Task: estimate the r²SCAN+rVV10 result for rock-salt Al0.67Sc0.33N doped with 4.17 at.% B (cation basis) (stress-free, one quasi-random Al30Sc16B2N48 cell).
Answer: Al effective coordination number 5.6, mean bond length at Al sites 2.056 Å, Sc effective coordination number 5.8, mean bond length at Sc sites 2.164 Å, B effective coordination number 3.0 and mean bond length at B sites 1.498 Å

Task: estimate the r²SCAN+rVV10 result for wurtzite AlN doped with 33.3% Sc on the cation sites ((0001) film at -1% biaxial strain, one quasi-random Al32Sc16N48 cell).
Answer: Al effective coordination number 4.0, mean bond length at Al sites 1.900 Å, Sc effective coordination number 4.0, mean bond length at Sc sites 2.065 Å, N effective coordination number 3.8 and mean bond length at N sites 1.938 Å

Task: estimate the r²SCAN+rVV10 result for halite-structured Al0.75Sc0.25N with a cation-site Hf occupancy of 8.33% and an anion-site C occupancy of 8.33% (stress-free, one quasi-random Al32Sc12Hf4C4N44 cell).
Answer: Al effective coordination number 5.8, mean bond length at Al sites 2.076 Å, Sc effective coordination number 5.9, mean bond length at Sc sites 2.176 Å, Hf effective coordination number 5.9 and mean bond length at Hf sites 2.172 Å

Q: What does r²SCAN+rVV10 give for wurtzite AlN alloyed with Zn and Hf at 8.33% and 8.33% of the cation sites, respectively ((0001) film at 0% biaxial strain, one quasi-random Al40Zn4Hf4N48 cell)?
A: The Al effective coordination number is 4.0, the mean bond length at Al sites is 1.894 Å, the Zn effective coordination number is 3.9, the mean bond length at Zn sites is 2.035 Å, the Hf effective coordination number is 4.0 and the mean bond length at Hf sites is 2.037 Å.

Task: estimate the r²SCAN+rVV10 result for vacancy-compensated Mg-doped wurtzite Al0.75Sc0.25N (Mg on 6.25% of cation sites, vacancies on 2.08% of N sites) (stress-free, one quasi-random Al33Sc12Mg3N47 cell).
Answer: Al effective coordination number 3.9, mean bond length at Al sites 1.898 Å, Sc effective coordination number 3.9, mean bond length at Sc sites 2.076 Å, Mg effective coordination number 3.6 and mean bond length at Mg sites 2.046 Å

Task: estimate the r²SCAN+rVV10 result for tetragonal (P42/nmc) Hf0.5Zr0.5O2 co-doped with Al on 6.25% and Ce on 3.12% of the cation sites, with compensating vacancies on 1.56% of the O sites (stress-free, one quasi-random Zr15Hf14Al2CeO63 cell) (remark: the tetragonal cell is distorted, and is tetragonal only on average).
Answer: Al effective coordination number 4.0, mean bond length at Al sites 1.795 Å, Hf effective coordination number 6.5, mean bond length at Hf sites 2.127 Å, Zr effective coordination number 6.5 and mean bond length at Zr sites 2.143 Å

Task: estimate the r²SCAN+rVV10 result for rocksalt-structured AlN with 25% of its cation sites taken by Mg and 25% by Ti (stress-free, one quasi-random Al24Mg12Ti12N48 cell).
Answer: Al effective coordination number 5.9, mean bond length at Al sites 2.048 Å, Ti effective coordination number 5.8, mean bond length at Ti sites 2.055 Å, Mg effective coordination number 5.9 and mean bond length at Mg sites 2.140 Å

Task: estimate the r²SCAN+rVV10 result for polar o-ZrO2 with 12.5% of the cations replaced by Al, placed by filling adjacent cation planes normal to its b axis in turn, and 3.12% of the O sites vacant for compensation (stress-free, Zr28Al4O62 cell) (remark: the polar phase is strongly distorted).
Answer: Al effective coordination number 4.5, mean bond length at Al sites 1.841 Å, Zr effective coordination number 6.4, mean bond length at Zr sites 2.135 Å, O effective coordination number 3.0 and mean bond length at O sites 2.085 Å